Computed values

## bilayer of GaSe-type GaInS2 (S-Ga-In-S from the bottom) on ZrS2 midway between AbC AccA and AbC BaaB stacking, stacking notation starts at the bottom, capitals mark anions, common in-plane lattice imposed on the layers
rev-vdW-DF2 results
remark: not checked against measurements
energy relative to AbC AccA stacking: 18.86 meV per unit cell
vertical distance between the nearest atomic planes of adjacent layers: 3.132 Å
dipole potential step (upper vacuum relative to lower vacuum): -347.5 mV